Calculated properties

- hydroxyl-covered wurtzite-type ZnO(0001) bearing 5.6 bridge-bonded OH groups per square nanometer, C atom (in C4H10AlO; bonded to 3 H and C; one of 2 alike) of the adsorbed product of the step O-H* + AlMe2(OiPr) → O-AlMe(OiPr)* + CH4, surface concentration Γ = 0.92 nm⁻²: r²SCAN ΔSCF on r²SCAN+rVV10 geometries (remark: not checked against measurements; the slab has an unscreened polarization field; the product may have lower forms) C 1s core-level shift with respect to C bound to 3 H and one C in gas-phase dimethylaluminum isopropoxide (DMAI) -1.97 eV, initial-state part of the C 1s shift (relative to C bonded to 3 H and C in gaseous AlMe2(OiPr)) -0.69 eV, final-state relaxation contribution to the C 1s core-level shift, referenced to C bonded to 3 H and C in the free AlMe2(OiPr) molecule -1.28 eV
- atomic chlorine on the aluminum/cobalt-terminated CoAl(110) surface precovered with hydrogen at 6.6 atoms/nm², surface cell area 0.91 nm²: RPBE//rev-vdW-DF2 (remark: the same calculation in rev-vdW-DF2 missed its lab check on clean surfaces) adsorption energy ΔE_ads (exothermic negative) -3.07 eV, weakening of adsorption relative to the clean surface (positive if weaker) 0.17 eV
- SiO₂/Si₀.₅Ge₀.₅(001) interface with the Si₀.₅Ge₀.₅ strained to Si, Si dangling bond (backed by two Si and one Ge, a model of the Pb1 centre) with added H near the interface, at a depth of 1.0 Å in the Si₀.₅Ge₀.₅ from interface 1: hybrid DFT (HSE06) (remark: one site in one model; a lower structure may be missing; this method missed its lab check) detachment energy of hydrogen as a free atom, with the charge state staying at 0 3.32 eV, energy gain upon attaching an isolated hydrogen atom with the electron chemical potential at the VBM of Si₀.₅Ge₀.₅ 3.32 eV, energy gain on capture of a neutral H atom from vacuum (Fermi level at the centre of the Si₀.₅Ge₀.₅ gap, positive if exothermic) 3.32 eV, binding energy with respect to free atomic hydrogen for a Fermi level at the Si₀.₅Ge₀.₅ conduction-band edge (positive means favourable) 3.09 eV
- amorphous HfO₂ surface with OH at an areal density of 6.7 nm⁻², C atom (in C6H16HfN2; bonded to 3 H and C; one of 2 alike) of the adsorbed product of the step O-H* + O-Hf(NEtMe)3* → (O)2Hf(NEtMe)2* + HNEtMe (earlier: Hf(NEtMe)4 binds at O-H and loses NEtMe as HNEtMe), surface concentration Γ = 0.84 nm⁻²: r²SCAN ΔSCF on r²SCAN+rVV10 geometries (remark: not checked against measurements; one small patch, and a learned potential made the glass; the product may have lower forms) C 1s core-level shift vs. C bound to 3 H and another C in gas-phase TEMAH -0.84 eV, initial-state effect on the C 1s BE shift relative to the C atom bonded to 3 H and C in Hf(NEtMe)4 vapor -0.13 eV, ΔE_FS for C 1s relative to C bonded to 3 H and C in gaseous Hf(NEtMe)4 -0.71 eV
- single silver adatom at an A-type step, with its square microfacet, on Pd(111): transition-state theory on r²SCAN+rVV10 with PBEsol's prefactor (remark: this method missed its lab check on barriers; the slab's magnetism may be an artefact) single-path rate of adatom descent at the step via the hopping mechanism at 25 °C 11000 s⁻¹, single-path rate of adatom descent at the step via the hopping mechanism at 100 °C 470000 s⁻¹, single-path rate of adatom descent at the step via the hopping mechanism at 250 °C 3.5e+07 s⁻¹, single-path rate of adatom descent at the step via the hopping mechanism at 400 °C 3.7e+08 s⁻¹
- InP (110) surface, bare before adsorption, with 4.1 × 10¹⁴ Br atoms/cm² adsorbed, removal of one surface atom as InBr3(g), 1.47 nm² surface cell: r²SCAN+rVV10 (remark: not checked against measurements; a rebuilt layer, which a real surface needn't reach; an upper bound) lowest-energy removal cost among the sites examined, any ligands taken off the surface 3.75 eV
- RhAl (Pm-3m), Cr migration by the vacancy mechanism, on Rh's site, paired with a vacancy of Rh: RPBE on r²SCAN geometries (remark: not checked against measurements) solute–vacancy binding enthalpy at 0 K (positive when the pair is bound) 0.10 eV
- a Ga vacancy near the interface of pseudomorphic In0.5Ga0.5As on InP(001), 5.2 Å into the In0.5Ga0.5As from interface 1, at a site bonded to 4 As, Fermi level at the VBM of In0.5Ga0.5As, against α-Ga: hybrid DFT (HSE06) (remark: one site in one model; a broken-symmetry spin state; a hybrid's energy for a metal is a doubtful reference; not checked against measurements) E_f (q = -1) 4.13 eV
- reaction Ru(Me-amd)2(CO)2(g) + 1/2 SiH(CH3)3(g) → Ru(s) + 1/2 Si(CH3)3(N(C(CH3)(NCH3))(CH3))(g) + 2 CH3NHCHCH2(g) + 2 CO(g) + 1/2 N2(g), Me-amd: N,N'-dimethylacetamidinate: rev-vdW-DF2 (remark: this method missed its lab check, putting depositions too far uphill) Gibbs free energy change at 200 °C for gaseous reactants and products each at 1 bar -0.11 eV
- reaction chd* → cyclo[CH₂CHCHCHCHCH]* + H* on Mo(110) precovered with 5.3 Br per nm², 1.12 nm² cell, chd: 1,3-cyclohexadiene: harmonic transition-state theory on optB88-vdW//rev-vdW-DF2 (remark: the same calculation in rev-vdW-DF2 missed its lab check on clean surfaces' barriers; the layer rearranges into a higher form than its reference, and a lower one may exist; may be too fast, as any rise to the separated fragments isn't counted) log10 k_fwd (s⁻¹) at 200 °C 11.2, log10 k_fwd (s⁻¹) at 300 °C 11.6, log10 k_fwd (s⁻¹) at 400 °C 11.9
- HfO₂ (polar orthorhombic Pca2₁) doped with Ba on 6.25% of the cation sublattice and charge-balanced by vacancies on 3.12% of O sites, in-plane cell vectors of the polar phase's (001) plane scaled by +2% biaxial strain, own orientation of lowest energy, one special quasi-random Hf₃₀Ba₂O₆₂ cell: r²SCAN+rVV10 mean atomic charge of Ba from Bader analysis 1.54 e, mean atomic charge of Hf from Bader analysis 2.72 e, mean atomic charge of O from Bader analysis -1.36 e
- densified amorphous SiO2, reaction Si-O + NH3 → Si-NH2 + H-O of one molecule with one Si-O bond, at one 1.62 Å bond picked as typical, with the attacked Si bonded to 4 O, and the leaving O to 2 Si at an angle of 137° to the bond: r²SCAN+rVV10 (remark: this method missed its lab check on reaction energies; the glass is a bond-switching model; other bonds change too; the attacked bond doesn't fully break) energy of reaction from the separated gas molecule and glass, negative when energetically favored 1.42 eV
- Sc(Me-amd)3 adsorbed on Al/Sc-terminated Al3Sc(111) precovered with 2.0 Me-amd per nm², 2.03 nm² cell, Me-amd: N,N'-dimethylacetamidinate: RPBE//rev-vdW-DF2 (remark: the same calculation in rev-vdW-DF2 missed its lab check on clean surfaces; it binds differently on the clean surface) weakening of adsorption relative to the clean surface (positive if weaker) 0.29 eV
- Ni₂Al₃ (P3̄m1), vacancy-assisted Pt migration, substituting for Ni, as a complex with a vacant Ni site: PBEsol on r²SCAN geometries (remark: the same calculation in r2SCAN missed its lab check) E_a for diffusion at constant c_v 2.55 eV
- a-La₂O₃-coated a-HfO₂, O atom (bonded to 3 La at 2.31 to 2.36 Å; 3.9 Å from the defect's centre; 6.3 Å into the amorphous La2O3 from the interface) at an O vacancy (charge +2; 3.5 Å into the amorphous La2O3 from the interface) in a stack: r²SCAN ΔSCF on HSE06 geometries (remark: atoms' shifts narrowly missed their lab check; one small model of the interface; includes a wider rearrangement of the stack) O 1s BE shift (reference: mean peak position inside the amorphous La₂O₃, defect absent) 0.07 eV
- tetragonal SrTiO₃, Ti-site Hg, spin state with total moment 0 μB for defect charge +2 and 1 μB for defect charge +1: DFT (r2SCAN) (remark: one charge is never the lowest (negative U); depends on the cell's size; may include a distortion of the host itself; such barriers missed their lab check, and real ones can be far lower) classical barrier to electron trapping by the defect in charge state +2, from configuration-coordinate curves 0.08 eV, E_b (Marcus), electron capture, q = +2 0.14 eV, classical hole capture barrier at charge +1 from the configuration coordinate diagram 0.02 eV, Marcus barrier for hole capture in charge state +1 0.03 eV
- C14 YOs2 (P63/mmc): r²SCAN with spin–orbit coupling (remark: not checked against measurements; the lattice has imaginary phonons at 295 K in one or more functionals) areal ballistic conductance for transport normal to the (0001) plane 0.680 ×10¹⁵ S/m², areal ballistic conductance for transport normal to the (101̄0) plane 0.465 ×10¹⁵ S/m², areal ballistic conductance for transport normal to the (112̄0) plane 0.470 ×10¹⁵ S/m², areal ballistic conductance for transport normal to the (101̄1) plane 0.563 ×10¹⁵ S/m², orientation-averaged ballistic conductance per unit area 0.578 ×10¹⁵ S/m²
- α-Al₂O₃ (R3̄c), pair made of O-site Cl and O-site F, charge +1, spin 1/2, about C1 symmetry, nucleus: Al with 5 O at 1.80 to 2.20 Å, with the most spin: r²SCAN on HSE06 geometries (remark: this charge is never the stable one; the isotropic part lacks core polarization) isotropic ²⁷Al HFCC 628 MHz, ²⁷Al dipolar hyperfine coupling b (A_∥ = a_iso + 2b) 25.8 MHz
- amorphous InZnO_x (In/Zn = 1/3), O atom (bonded to 2 In and 2 Zn; 3.47 Å from the defect) at an O vacancy holding one H (charge -1; as H on metal; the missing O was bonded to 3 In and 1 Zn; nearest metals In at 1.6 Å, In at 2.0 Å, Zn at 2.3 Å, In at 2.7 Å and In at 3.6 Å): LAK on r²SCAN geometries (remark: such values missed their lab check; a learned potential made the glass; it may ionize in a larger cell; metals trap two of the electrons, and in HSE06 such forms are almost never as stable as charge +1) ¹⁷O quadrupolar coupling constant C_Q 1.46 MHz
- Nb₇B₄C₄ (Immm), r2SCAN-relaxed structure, a < b < c: DFT (PBEsol) areal ballistic conductance for transport normal to the (111) plane 0.429 ×10¹⁵ S/m²
- cubic Sc2O3 (Ia-3), interstitial Ru: r²SCAN with HSE06 band edges (remark: a lower state may be missing) ZPL (h⁺ capture at q = +1) 3.91 eV, Franck–Condon relaxation energy on hole trapping by the +1 charge state 1.38 eV, avg. phonon energy (h⁺ capture at q = +1) 64 meV, lower limit of the Huang-Rhys parameter for hole capture at q = +1 21.4, classical hole capture barrier (q = +1) 1.16 eV, PL FWHM (300 K, hole capture, initial charge +1) 0.76 eV
- ScAl (Pm3̄m), Al-site Ni: DFT (r2SCAN) partial charge on nickel from Bader analysis -1.50 e, atomic magnetic moment of nickel 0.83 Bohr magnetons, Ω_rel -5.5 Å^3, shortest nickel-scandium distance 2.84 angstrom, shortest nickel-aluminum distance 3.38 angstrom
- amorphous InZnO_x (In/Zn = 1/5), Zn atom (bonded to 4 O at 1.92 to 2.44 Å), melt-quench model no. 3, without defects: LAK on r²SCAN geometries (remark: such values missed their lab check; a learned potential made the glass) electric quadrupole interaction constant C_Q(⁶⁷Zn) 43.0 MHz
- amorphous InGaO_x (In/Ga = 3/1), O atom (bonded to 4 In; 3.06 Å from the defect) at interstitial H (charge -1; as H on metal; nearest metals In at 1.8 Å, Ga at 2.1 Å, In at 2.7 Å, In at 2.9 Å and In at 3.3 Å): DFT (r2SCAN) (remark: such values missed their lab check; a learned potential made the glass; usually not the lowest form at this charge) ¹⁷O quadrupolar coupling constant C_Q -1.51 MHz, quadrupolar asymmetry 0.62
- gaseous dmamp, name: 1-dimethylamino-2-methyl-2-propoxyl radical: G0W0@ωB97X-D3(BJ)//ωB97X-D3(BJ) (remark: not checked against measurements) IE of occupied level 13, numbered from the top with degenerate levels merged 14.0 eV, IE of occupied level 14, numbered from the top with degenerate levels merged 14.3 eV, IE of occupied level 15, numbered from the top with degenerate levels merged 14.9 eV, IE of occupied level 16, numbered from the top with degenerate levels merged 14.9 eV, IE of occupied level 17, numbered from the top with degenerate levels merged 15.2 eV, IE of occupied level 18, numbered from the top with degenerate levels merged 16.1 eV
- beta-Si₃N₄, Si-site Sc, charge 0, spin 1/2, about Cs symmetry, nucleus: Si with 4 N at 1.71 to 1.74 Å, 1.74 Å from the atom with the most spin, the lower in isotropic coupling's size of 2 such: hybrid DFT (HSE06) (remark: the isotropic part lacks core polarization) eigenvalue of A(²⁹Si) closest to zero 23.7 MHz, median-magnitude eigenvalue of A(²⁹Si) 24.0 MHz, largest-magnitude principal value of the ²⁹Si hyperfine tensor 24.8 MHz
- O_i near the a-SiO₂/1L-MoS₂ interface, 0.1 Å into the monolayer MoS2 from interface 1, bonded to 1 S at charge 0, bonded to 1 S at charge -2: r²SCAN+rVV10 (remark: one site in one model; shallow levels aren't counted) thermodynamically stable charge state over the entire 1L-MoS₂ band gap 0.00 e
- gas-phase reaction [Sc(SiH3)3]2 → 2 Sc(SiH3)3: ωB97M-V//PBE0-D3(BJ) (remark: not checked against measurements; unsure, as CCSD(T) disagrees) G(products) − G(reactants) at 700 K and 1 bar 172 kJ/mol
- HF-mediated Si–Ge bond scission in the SiGe model cluster SiH₂(GeH₃)-GeH₃ in water, 1 explicit waters beyond the reactants, c(etchant) = 1 mol/L, associative: ωB97M-V/SMD//B3LYP-D4 (remark: this method missed its lab check; no saddle was found, so a constrained structure stands in for it) E_el(TS1) − E_el(separated reactants) for Si–F bond formation with H transfer 83.0 kJ/mol
- the reaction CH2N* → CH2* + N* on Si/Ti-terminated Ti5Si3(0001): rev-vdW-DF2 (remark: not checked against measurements; the program warned about an electronic state; an adsorbed atom has sunk below the surface) surface reaction energy ΔE, each adsorbate in its own cell -2.89 eV
- TaP (I41md), free-standing 1.14 nm thick (001) film, 8 atomic layers, unlike faces with the top one Ta-terminated, with 9 H atoms/nm² adsorbed in an ordered layer on the top face, 300 K, current along the more conductive in-plane <100> axis: DFT (r2SCAN) (remark: not checked against measurements; for the clean film: magnetic here, unlike the bulk, perhaps spuriously; for the clean film: functionals differ widely on its moments) ballistic conductance ratio G/G_clean (same crystallographic direction) 1.38
- Nb3Al (Pm-3n), free-standing 0.46 nm thick (100) film, 3 atomic layers, both faces Al/Nb-terminated: DFT (r2SCAN) (remark: magnetic here, unlike the bulk, perhaps spuriously; functionals differ widely on its moments) DOS at E_F 0.732 states/(eV atom)